the gas-phase release of a singly charged chlorine cation from TiFCl⁺ to form TiF was studied in ωB97M-V//ωB97X-D3(BJ) (remark: not checked against measurements), where its dissociation energy (T = 0 K) equals 9.98 eV.
the gas-phase dissociation TiCpMe3⁻ → TiCpMe2⁻ + CH3 was studied in ωB97M-V//ωB97X-D3(BJ) (remark: not checked against measurements), where its dissociation energy (T = 0 K) equals 2.44 eV.
Within ωB97M-V//ωB97X-D3(BJ), the ReO2(NH2)⁻ + O dissociation channel of isolated ReO3(NH2)⁻ (remark: not checked against measurements) is found to have a dissociation energy (T = 0 K) of 5.50 eV.
the gas-phase dissociation SiMe3(acac)⁺ (in loosely held pieces) → SiMe3 + acac⁺ (rearranged) (acac: acetylacetonato) was studied in ωB97M-V//ωB97X-D3(BJ) (remark: not checked against measurements), where its dissociation energy (T = 0 K) equals 5.38 eV.